1. Al₂PtBa (R3m, rhombohedral), (112̄0) facet, film 4.4 angstroms in thickness: hybrid DFT (HSE06) work function φ 3.1 eV
2. La3PtTe2, (100) film, about 9 Å thick (on the ordered crystal's own axes): MS1 work function φ 2.9 eV
3. PbAt₂ (R3̄m, rhombohedral), 2D sheet, 3-layer-thick film: hybrid DFT (HSE06) EA 3.8 eV
4. ZrV3C4 (R-3m): DFT (r2SCAN) formation energy -0.6 eV atom⁻¹
5. CsCl-type RuTi: vdW-DF3-opt1 DOS near E_F (about ±0.4 eV) 0.313 states/eV per atom
6. CdSe (Pmmn): DFT (LDA) computed energy gap 0.5 eV; vs observed: CdSe (hexagonal): band gap 1.75 eV (A valence band)
7. PbSn₂Fe₂V (Cmmm, orthorhombic): DFT (r2SCAN) average bond length from Pb to its 6 closest atoms 2.760 Å
8. W₃Ta₄ (Cm, monoclinic): EAM (force field) (remark: without LO-TO splitting) highest Γ-point phonon frequency 189 cm^-1
9. SnPbAg₂Cl₆ (R3, rhombohedral), neutral vacant Cl site (site 1 of 2), pure-element reservoirs, 30-atom supercell: DFT (LDA) (remark: doubtful: it includes the strain energy of another functional's geometry) defect formation energy 3.4 eV
10. CoUBa₂O₆ (Fm3̄m, cubic): GAM magnetization M 0.3 μ_B/atom
11. GdIr2Si2 (I4/mmm), (100) surface, 8.1 Å film: hybrid DFT (HSE06) (remark: not the ground state) DOS near E_F (about ±0.2 eV) 0.396 states/eV per atom, spin polarization near the Fermi level 1.97 %, maximum spin magnetic moment on a single atom 7.168 μB
12. Cu₂Au₃Ge (P4/mmm, tetragonal), Sb at the Ge position, sublattice concentration 1/4: AM05 (remark: doubtful) DOS near E_F (about ±0.4 eV) 0.343 states/eV per atom